DFT results

We ran HSE06 on r2SCAN geometries on Sc-doped GaAs (F-43m, 6.25% of Ga sites substituted, 1.4×10²¹ cm⁻³) (periodic dopants in the neutral charge state, lattice vectors of the r2SCAN-relaxed undoped host, spin-orbit effects omitted) (remark: not checked against measurements) and found that its energy of the conduction valley at L relative to the band edge (undoped host) is 0.414 eV and its change on doping in the energy of the conduction valley at L relative to the band edge is -0.090 eV. We ran LAK on r2SCAN geometries on SiGe (F-43m) at a substitutional Se doping level of 3.7×10²⁰ cm⁻³ (Si-site dopant fraction x = 1.56%) (ordered alloy, neutral dopants in a periodic supercell, undoped r2SCAN lattice parameters, -43m site symmetry, without SOC) (remark: not checked against measurements; its carriers are neither clearly free nor bound) and found that its energy of the conduction valley at L relative to the band edge (undoped host) is 0.451 eV. We ran DFT-r2SCAN on GaAs (F-43m) with F on 6.25% of the As sites (1.4×10²¹ cm⁻³) (neutral dopants in a periodic supercell, undoped r2SCAN lattice parameters, C2v site symmetry, without SOC) (remark: not checked against measurements; the host is distorted throughout the cell) and found that its energy of the conduction valley at L relative to the band edge (undoped host) is 0.411 eV and its change on doping in the energy of the conduction valley at L relative to the band edge is -0.215 eV. When Sb-doped ZnTe (F-43m, 6.25% of Te sites substituted, 1.1×10²¹ cm⁻³) (periodic doping, neutral charge state, lattice vectors held at pristine r2SCAN+rVV10 values, SOC off) is calculated with DFT-r2SCAN (remark: not checked against measurements), the energy of the conduction valley at L relative to the band edge (undoped host) is 0.355 eV and the change on doping in the energy of the conduction valley at L relative to the band edge is -0.029 eV.